First-principles data

RbLaS2 (R-3m), (11-20) surface, 6.4 Å film
functional: HSE06
surface formation energy: 0.68 J/m²

Fe5Al6 (Immm, #71), (001) face, 5.9 Å film
functional: HSE06
magnetic moment per atom: 1.18 μ_B/atom

CaMgScIn (F-43m, #216), Cd on the Mg site, 1 in 8
functional: r²SCAN
DOS within ~0.4 eV of EF: 0.594 states/eV per atom

AuSnSb (Pbca, #61), (001) face, 19.7 Å film
functional: rMS-RPBEl
DOS within ~0.2 eV of EF: 0.384 states/eV per atom

EuPt4In (F-43m, #216), K on the Eu site, 1 in 4
functional: r²SCAN
substitutional energy: 2.91 eV

K4Mg4As2BiSb (I4mm)
functional: DD-RSH-CAM
calculated bandgap energy: 1.67 eV

Sc2Ni5Cu5 (Pmmm, #47), La on the Sc site (next to 10 Cu and 8 Ni), 1 in 4
functional: rev-vdW-DF2
DOS within ~0.4 eV of EF: 0.681 states/eV per atom

VTaO4 (C2/m, #12)
functional: r2SCAN+D3(BJ)-ATM
calculated largest Eg near the Fermi energy: 0.779 eV
calculated HOMO-LUMO gap: 0.779 eV

SrRhZnIn (R3m), (11-20) surface, 4.4 Å film
functional: r2SCAN+D3(BJ)
surface formation energy: 0.97 J/m²

ilmenite-type sodium manganese trichloride, (0001) face, 12.3 Å film
functional: PBEsol
magnetic moment per atom: 1.00 μ_B/atom

CaZn3Al (I4mm), In substituting for Zn (4-fold site), 1 in 15
functional: r²SCAN
length of lattice vector a: 4.227 Å
c-axis lattice parameter: 10.87 Å
average bond length at the dopant site (4 nearest neighbors): 2.691 Å
ΔV_atom/V_atom: 2.014 %

Sr2O5I (C2), (001) surface, 5.6 Å film
functional: r²SCAN
surface formation energy: 0.55 J/m²

CuTaVO6 (P1, #1)
functional: r²SCAN
remark: not the ground state; doubtful: the cells may differ in a second way, such as a distortion that only some of them made, so their differences needn't come from the stated change
calculated bandgap energy: 0.85 eV

TiTaZnC (R3m, #160), (11-20) face, 6.1 Å film
functional: GAM
electron work function: 3.22 eV

Co3Ni3In2 (Amm2), neutral In-on-Ni antisite (site 1 of 2), 32-atom cell
functional: PBEsol
DOS within ~0.4 eV of EF: 1.218 states/eV per atom
spin polarization near EF: -56.03 %
maximum local spin moment: 1.396 μ_B

TiRh3 (Pm-3m), Y substituting for Rh, 1 in 24
functional: PBEsol
DOS within ~0.4 eV of EF: 0.844 states/eV per atom

silver(II) fluoride (I4/mcm, #140), (101) face, 6.1 Å film
functional: PBEsol
electron work function: 6.88 eV

Zr2RuZn (P4/mmm, #123), (110) face, 6.9 Å film
functional: r2SCAN+D3(BJ)-ATM
electron work function: 4.05 eV

Nb2WMo4 (Fmm2, #42), (100) face, 4.7 Å film
functional: r²SCAN
electron work function: 3.87 eV

NbB4 (C2/m)
functional: HSE06
Debye temperature (elastic): 1018 K

ZrAuAl2 (Cmcm, #63), (100) face, 10.2 Å film
functional: HSE06
calculated bandgap energy: 0.00 eV

CrPd2Au (P4/mmm, #123)
functional: PBEsol
magnetic moment per atom: 0.82 μ_B/atom

In4Ga2P3Sb3 (P1, #1), neutral vacant In site (site 4 of 4), 36-atom cell, from the pure elements
functional: HSE06
remark: doubtful: it includes the strain energy of another functional's geometry
defect formation energy: 2.17 eV

V4Co5 (I4/mmm)
functional: MEAM (force field)
lowest Γ-point phonon frequency excluding acoustic modes (imaginary reported as negative): 124.0 1/cm

TiRu5Al4 (P4/mmm)
functional: PBEsol
second-order elastic constant C33: 353.2 GPa
second-order elastic constant C44: 111.1 GPa
Poisson's ratio (Voigt–Reuss–Hill average): 0.289
longitudinal wave velocity of the polycrystalline aggregate: 6.690 km s⁻¹
vt (polycrystal): 3.642 km s⁻¹
Debye temperature (elastic): 509.4 K

vanadium oxydifluoride (Imm2, #44), two-dimensional crystal, 1 layer
functional: r2SCAN+D3(BJ)
cleavage energy: 0.29 J/m²

TlCr3Se5 (P-1, #2), Ni on the Cr site (site 3 of 4), 1 in 12
functional: PBEsol
remark: doubtful
DOS within ~0.4 eV of EF: 0.353 states/eV per atom
spin polarization near EF: 55.98 %
net spin magnetization integrated over the cell: 30.26 μ_B
maximum local spin moment: 2.830 μ_B

ordered Sn0.5Ge1.5C (P3m1, #156), (11-20) face, 5.4 Å film
functional: PBEsol
DOS within ~0.2 eV of EF: 0.261 states/eV per atom

CoAsTe (P213, #198), (001) face, 14.8 Å film
functional: HISS
calculated smallest valence-to-conduction band gap at the same k-point: 1.391 eV

CaIn2Ge2 (P-3m1), (11-20) surface, 8.9 Å film
functional: r²SCAN
surface formation energy: 0.71 J/m²

ordered HgSe0.6Te0.4 (Imm2, #44)
functional: PET-OMAD-S+D3(BJ) (machine-learned potential)
remark: without LO-TO splitting
highest optical phonon frequency at Γ: 183 1/cm

strontium disilicide (R-3m, #166)
functional: mBEEF
DOS within ~0.4 eV of EF: 0.133 states/eV per atom